Computed values

formula, system, theory, remark, decadic logarithm of the reactive sticking coefficient at 300 °C in the absence of blocking by the layer
elementary step N2H4* → NH2NH* + H* on EtCp-covered Ru(0001) (1.9 EtCp nm⁻²), 1.59 nm² cell, harmonic transition-state theory on rev-vdW-DF2, this method missed its lab check on clean surfaces' barriers; any barrier to entering the layer is left out, -0.2
MoOCl4(ads) → MoOCl3(ads) + Cl(ads) on Mo(110) at a C2H5 precoverage of 3.6 nm⁻², 1.12 nm² cell, harmonic transition-state theory on optB88-vdW//rev-vdW-DF2, "the same calculation in rev-vdW-DF2 missed its lab check on clean surfaces' barriers; the layer rearranges into a higher form than its reference, and a lower one may exist; may be too fast, as any rise to the separated fragments isn't counted", 0.0